When LuBiSnO6 in P2/c is calculated with r²SCAN+rVV10, the E_form is -2.2 eV atom⁻¹. When CaScIO6 in P-31c is calculated with r²SCAN, the E_form is -2.1 eV atom⁻¹. We ran r²SCAN+U+rVV10 on SnV2O5 in P63/mmc and found that its E_form is -2.1 eV atom⁻¹. When MgSiO2(CO3) in P1 is calculated with r²SCAN+rVV10, the E_form is -2.4 eV atom⁻¹. We ran r²SCAN on VZnC in I4/mmm and found that its E_form is -0.2 eV atom⁻¹. We ran r²SCAN on CsNa2YBi2 in Pmc21 and found that its E_form is -0.6 eV atom⁻¹. We ran r²SCAN+rVV10 on Be4P2S in P42/nmc and found that its E_form is -0.6 eV atom⁻¹. We ran r²SCAN on Mo3Al4B2 in C2 and found that its E_form is -0.2 eV atom⁻¹. When Fe2Co3Sn in C2/m is calculated with r²SCAN, the E_form is 0.1 eV atom⁻¹. We ran r²SCAN+rVV10 on V2MoS6 in C2/m and found that its E_form is -0.9 eV atom⁻¹. We ran r²SCAN on tantalum(V) oxide in I41/amd (nonmagnetic calculation) and found that its E_form is -3.1 eV atom⁻¹. Experiment gives Ta2O5 (phase not stated) a formation enthalpy of -2091.6 kJ/mol (298 K). When RuO(NO3)2 in P4bm is calculated with r²SCAN+rVV10, the E_form is -0.5 eV atom⁻¹. We ran r²SCAN on Mn3RuSi in P212121 and found that its E_form is -0.4 eV atom⁻¹. We ran r²SCAN on Ba2ScSbO6 in Fm-3m and found that its E_form is -3.0 eV atom⁻¹. When LiSrP in Pnma is calculated with r²SCAN, the E_form is -1.1 eV atom⁻¹. We ran r²SCAN on Ba2AgTaO5 in R3 and found that its E_form is -2.7 eV atom⁻¹. We ran r²SCAN on Mg3ScAlN4 in Pna21 and found that its E_form is -1.3 eV atom⁻¹. When Co2FeSe3 in P21/m is calculated with r²SCAN+rVV10, the E_form is -0.3 eV atom⁻¹. When AlMo4N5 in I-4 is calculated with r²SCAN, the E_form is -0.6 eV atom⁻¹. We ran r²SCAN+rVV10 on Fe2Ni2PdAs4 in Pmn21 and found that its E_form is -0.2 eV atom⁻¹. When CrPd5Ag4 in R-3m is calculated with r²SCAN, the E_form is -0.1 eV atom⁻¹. When MgAl2B28 in P1 is calculated with r²SCAN, the E_form is -0.1 eV atom⁻¹. We ran r²SCAN+U on molybdenum sesquioxide in R-3c and found that its E_form is -1.9 eV atom⁻¹. When Ta3O2 in P4/mmm is calculated with r²SCAN, the E_form is -1.5 eV atom⁻¹. We ran r²SCAN on FeIn2Te4 in Pmn21 and found that its E_form is -0.3 eV atom⁻¹. We ran r²SCAN+rVV10 on ZrW2N4 in C2/m and found that its E_form is -0.9 eV atom⁻¹. When CrGe3 in Cmmm is calculated with r²SCAN, the E_form is 0.0 eV atom⁻¹. When CrAgGe2 in P21 is calculated with r²SCAN, the E_form is 0.2 eV atom⁻¹. When GaSi3 in P-3m1 (nonmagnetic calculation) is calculated with r²SCAN, the E_form is 0.0 eV atom⁻¹. We ran r²SCAN on Mo2CrSi2 in P4/mbm and found that its E_form is -0.3 eV atom⁻¹. We ran r²SCAN+rVV10 on Pt2Ga2Te5 in P63/mmc and found that its E_form is -0.3 eV atom⁻¹. When Mn2Sn2O5 in P63/mmc is calculated with r²SCAN+U+rVV10, the E_form is -1.6 eV atom⁻¹.